Simulation summary

r²SCAN+rVV10 run on MoSSe [No. 51], atomically thin sheet, 2-layer-thick film finished: conduction band minimum below the vacuum level = 4.2 eV
HSE06 hybrid DFT run on chromium (Cr) [No. 229], (311) facet, t_film = 8.9 Å finished: E_vac − EF = 4.0 eV; vs lab value: Cr (Im-3m): work function = 4.5 eV (in vacuum)
r2SCAN meta-GGA run on Hg3ZnS4 [P-43m], neutral S interstitial, 32-atom cell, from the pure elements finished: ΔEf = 1.5 eV
r²SCAN+rVV10 run on cobalt chromate (CoCrO₄) [No. 63], (110) facet, t_film = 8.9 Å finished: VBM depth below vacuum = 5.7 eV
HISS run on (010)-oriented HgSbTeI surface [No. 8], t_film = 6.4 Å finished: conduction band minimum below the vacuum level = 3.9 eV
DFT (PBEsol) run on (112̄0)-oriented Ni₃Ba surface [No. 166], t_film = 10.2 Å finished: surface energy = 1.3 J/m²
MS-PBEl run on Cr2GaSe4 [Fd-3m], neutral Se interstitial, 28-atom cell, from the pure elements (remark: doubtful: it includes the strain energy of another functional's geometry) finished: ΔEf = 2.7 eV
PET-OMat-S (machine-learned potential) run on Co2PdNi3 [C2/m] (remark: without LO-TO splitting) finished: ω_max(Γ) = 277 cm-1
rev-vdW-DF2 run on HfTi3O8 [Immm], S substituting for O (site 2 of 3), 1 in 32 (remark: doubtful: it includes the strain energy of another functional's geometry) finished: substitutional energy = 4.5 eV
DFT (PBEsol) run on AlGaHgS₃Se [No. 1] finished: orientationally averaged effective hole mass (harmonic average) = 0.388 m₀
DFT (PBEsol) run on americium(III) chloride (AmCl₃) [No. 176], (0001) facet, t_film = 6.2 Å finished: largest single-site spin moment (m_max) = 5.963 Bohr magnetons
PET-OMAD-S (machine-learned potential) run on cesium selenide (Cs₂Se) [No. 43] finished: volume = 45 Å³/atom
DFT (PBEsol) run on Sn₂Ge₄Te₃S₃ [No. 6] finished: ΔE_mix vs. P21/m SnGe₂Te₃ and P21/m SnGe₂S₃ = 16.11 meV per atom
HSE06 hybrid DFT run on (100)-oriented CrRaS₂ surface [No. 129], t_film = 9.2 Å (remark: doubtful) finished: computed band gap = 1.0 eV
r2SCAN meta-GGA run on (101̄0)-oriented NiSn₂F₆ surface [No. 147], t_film = 15.2 Å finished: largest single-site spin moment (m_max) = 1.752 Bohr magnetons
PBEsol+DMFT run on MnCs₂Br₆, (111) thin film, ~12 Å thick, indexed on the ordered crystal's axes, outermost Cs replaced by Rb finished: computed band gap = 1.3 eV
DFT (PBEsol) run on ordered Cd₀.₅Zn₀.₅Se₀.₅Te₀.₅ [No. 24], Hg replacing Zn, 1/8 substitution finished: substitutional energy = 0.8 eV
DFT (PBEsol) run on MnCuCs₂Cl₆ [No. 139] finished: volume = 25 Å³/atom
DFT-LDA run on Ga4Al4N7P [Cm], neutral N vacancy (site 2 of 7), 32-atom cell, from the pure elements (remark: doubtful: it includes the strain energy of another functional's geometry) finished: ΔEf = 4.4 eV
r2SCAN meta-GGA run on Zr3Ti3Ge2P [P-62m] finished: unit cell dimension a = 6.983 Å, cell parameter along the c axis = 3.737 Å, mass density = 6.246 g/cm3, average nearest-neighbor distance ⟨dNN⟩ = 2.650 Å, average distance d_avg from Ti to the 12 nearest atoms = 2.899 Å
HSE06 hybrid DFT run on Rb2LaNb2O7Cl [P4/mmm], N substituting for O (6-fold site), 14.3% N (remark: doubtful: the cell's symmetry or starting geometry may have kept it from a lower structure) finished: computed occupied-unoccupied gap = 0.000 eV
MACE-MPA-0 (machine-learned potential) run on Fe3Co [P4/nmm], neutral Co vacancy, 32-atom cell, Co-rich finished: ΔEf = 2.2 eV
optB88-vdW run on (112̄0)-oriented CuPdLa₂Ge₂ surface [No. 187], t_film = 4.3 Å (remark: doubtful: it includes the strain energy of another functional's geometry) finished: surface energy = 1.3 J/m²
r²SCAN+SOC run on NbTa₄Ti₃C₄ [No. 156], W replacing Nb, 1/4 substitution (remark: doubtful: it includes the strain energy of another functional's geometry) finished: substitutional energy = 0.6 eV
DFT (PBEsol) run on (101̄0)-oriented InAgPd₂Sc₄ surface [No. 166], t_film = 5.5 Å finished: E_vac − EF = 3.5 eV
DFT (PBEsol) run on ordered AgCl₀.₅I₀.₂₅Br₀.₂₅ [No. 82] finished: orientationally averaged effective hole mass (harmonic average) = 0.550 m₀, Voigt–Reuss–Hill shear modulus = 3.80 GPa, aggregate Young's modulus Y (VRH) = 11.02 GPa, frequency of the highest optical mode at Γ in the computed cell = 193.6 cm-1, ΔE_mix vs. I4̄2d Ag₂ClBr and I4̄2d Ag₂ClI = -0.151 meV per atom, Poisson's ratio (Hill) = 0.450
r2SCAN meta-GGA run on Ga₈Cu₃Pd₂ [No. 65], Zn replacing Ga (next to 4 Cu, 4 Ga and 2 Pd), 1/16 substitution finished: substitutional energy = 0.0 eV
DFT-LDA run on V₂Nb₅CN₆ [No. 156] finished: N(E) within ~0.4 eV of EF = 0.323 states/eV per atom
MACE-MPA-0 (machine-learned potential) run on ordered Sn₀.₂Si₀.₈ [No. 119], neutral missing Sn atom, tin-rich, 30 atoms/cell finished: ΔEf = 1.8 eV
HSE06 hybrid DFT run on Cu2Al3 [P-3m1], Sc substituting for Cu, 1 in 18 finished: N(E) within ~0.4 eV of EF = 0.270 states/eV per atom
HSE06 hybrid DFT run on (001)-oriented barite-type potassium tetrafluoroborate surface, t_film = 10.5 Å finished: surface energy = 0.1 J/m²
SevenNet-0 (machine-learned potential) run on molybdenum phosphide (MoP) [No. 156], K replacing Mo, 1/18 substitution finished: substitutional energy = 3.9 eV